AM05 gives PdRhAs (F-43m, no. 216) a bulk modulus of 190 GPa.

PET-OMAD-S (machine-learned potential) gives In4AlN5 (R3m) a bulk modulus of 140 GPa.

DFT-PBEsol predicts that ordered Ga0.8Al0.2As (Imm2, no. 44) has a bulk modulus of 70 GPa.

DFT-PBEsol gives Bi2Ag2RbK3 (Pm, no. 6) a bulk modulus of 17 GPa.

DFT (r2SCAN) gives ScGd3S (Pm-3m, no. 221) a bulk modulus of 55 GPa.

DFT-PBEsol gives Al5Rh4Ta (P4/mmm, no. 123) a bulk modulus of 199 GPa.

DFT-PBEsol predicts that PbCdSn2Te4 (C2/m) has a bulk modulus of 48 GPa.

DFT-PBEsol predicts that Ag5Rh (P4/mmm, no. 123) has a bulk modulus of 137 GPa.

DFT-PBEsol predicts that SnGe2S6 (Fdd2, no. 43) has a bulk modulus of 9 GPa.

PET-OMat-S (machine-learned potential) gives Na2HgSiSe4 (I-42m) a bulk modulus of 25 GPa.

hybrid DFT (HSE06) gives HfZnO3 (R3c, no. 161) a bulk modulus of 181 GPa.

SevenNet-0 (machine-learned potential) gives AlSr2O4 (I4/mmm, no. 139) a bulk modulus of 118 GPa.